First-principles data

SrAl2TiO6 (I-42m) by MACE-MPA-0+D3(BJ) (machine-learned potential) (remark: without LO-TO splitting) → maximum zone-center phonon frequency (no LO-TO splitting) 787 cm^-1
monoclinic GeSiTi2 (P2/m, No. 10) by DFT-PBE → average DOS within approximately ±0.2 eV of the Fermi level 0.594 states/eV per atom, average electron speed at the Fermi level 3.360 10⁵ m/s